Task: estimate the rev-vdW-DF2//r2SCAN+rVV10 result for the reaction [C2H3O2]* + Ru(EtCp)2 → EtCp* + [C2H3O2]Ru(EtCp)* (Ru(EtCp)2 = bis(ethylcyclopentadienyl)ruthenium) at a full inhibitor layer of acetic acid (bound by AcOH + OH* → C2H3O2* + H2O; 3.8 per nm²), less one molecule per cell, on disordered RuO2 layer on Ru(0001), with 3.8 OH per nm² (a model of ruthenium's native oxide) (1.57 nm² cell) (remark: not checked against measurements; a product has no bond to the surface, and might desorb; its electronic state is in doubt; one patch of a glass that a learned potential made; the reference layer relaxed to a lower form).
Answer: final-state energy with products adsorbed, relative to reactants at infinite separation 1.85 eV

Task: estimate the r2SCAN+rVV10 result for the reaction Rh(acac)3 → Rh(acac)2* + acac* (Rh(acac)3 = tris(acetylacetonato)rhodium) on clean TiN(100) (1.78 nm² surface unit cell) (remark: not checked against measurements).
Answer: final-state energy with products adsorbed, relative to reactants at infinite separation -3.81 eV

Task: estimate the rev-vdW-DF2//r2SCAN+rVV10 result for the reaction [C4H10O3Si]H* + Hf(NMe2)4 → [C4H10O3Si]Hf(NMe2)3* + HNMe2 (Hf(NMe2)4 = tetrakis(dimethylamido)hafnium) at a full inhibitor layer of butyltrihydroxysilane (bound by Si(nBu)(OH)3 → SiC4H11O3* + ½ H2; 5.1 per nm²), less one molecule per cell, on bare Ru(0001) (1.57 nm² cell) (remark: not checked against measurements; a product has no bond to the surface, and might desorb; the reference layer relaxed to a lower form).
Answer: final-state energy with products adsorbed, relative to reactants at infinite separation -0.32 eV and reaction energy between isolated reactants and isolated products -0.13 eV

Task: estimate the rev-vdW-DF2//r2SCAN+rVV10 result for the reaction O-H* + MoCl5 → O-MoCl4* + HCl at a full inhibitor layer of acetic acid (bound by AcOH + OH* → C2H3O2* + H2O; 3.4 per nm²), less one molecule per cell, on amorphous WO$_3$ with 4.1 OH/nm² (model of the native oxide on W) (1.46 nm² surface unit cell) (remark: not checked against measurements; a product has no bond to the surface, and might desorb; may be too low, as electrons probably enter the slab's coarsely sampled conduction band; one patch of a glass that a learned potential made).
Answer: reaction energy between isolated reactants and isolated products 0.29 eV

Q: What does rev-vdW-DF2//r2SCAN+rVV10 give for the reaction [C7H7N]H* + Hf(NMe2)4 → [C7H7N]Hf(NMe2)3* + HNMe2 (Hf(NMe2)4 = tetrakis(dimethylamido)hafnium) at a full inhibitor layer of p-toluidine (bound by toluidine + OH* → C7H8N* + H2O; 4.2 per nm²), less one molecule per cell, on a-HfO$_2$ (6.7 OH/nm²) (1.19 nm² surface unit cell) (remark: not checked against measurements; one patch of a glass that a learned potential made; other bonds change too)?
A: The final-state energy with products adsorbed, relative to reactants at infinite separation is 1.01 eV and the reaction energy between isolated reactants and isolated products is 0.16 eV.

Task: estimate the optB88-vdW//r2SCAN+rVV10 result for the reaction Ru(EtCp)2 → C14H17Ru* + H* (by C-H scission; Ru(EtCp)2 = bis(ethylcyclopentadienyl)ruthenium) at a full inhibitor layer of 1,2,4-triazole (bound by triazole → C2H2N3* + ½ H2; 5.4 per nm²) on clean Cu(111) (1.48 nm² surface unit cell) (remark: not checked against measurements; the inhibitors move aside, over an unknown barrier).
Answer: final-state energy with products adsorbed, relative to reactants at infinite separation 0.50 eV

Q: What does HSE06-D3(BJ)//r2SCAN+rVV10 give for the reaction MoO2Cl2 → MoO2Cl* + Cl* at a full inhibitor layer of butanethiol (bound by BuSH + OH* → C4H9S* + H2O; 5.8 per nm²), less one molecule per cell, on hexagonal-phase La$_2$O$_3$(0001) hydroxylated to 10.0 OH groups/nm² (1.20 nm² surface unit cell) (remark: not checked against measurements; in the adsorbed product the ligand only bridges to the surface; the slab has a lower form; the surface has many forms, and lower ones may exist)?
A: The final-state energy with products adsorbed, relative to reactants at infinite separation is -1.06 eV.

Q: What does rev-vdW-DF2//r2SCAN+rVV10 give for the reaction [C8H18O3P]* + Mo(CO)6 → [C8H18O3P]Mo(CO)5* + CO at a full inhibitor layer of octylphosphonic acid (bound by OctPO3H2 + OH* → PC8H18O3* + H2O; 4.1 per nm²) on a-SiO$_2$ (4.1 OH/nm²) (1.45 nm² surface unit cell) (remark: not checked against measurements; one patch of a glass that a learned potential made; the slab has a lower form)?
A: The final-state energy with products adsorbed, relative to reactants at infinite separation is 2.93 eV and the reaction energy between isolated reactants and isolated products is 2.57 eV.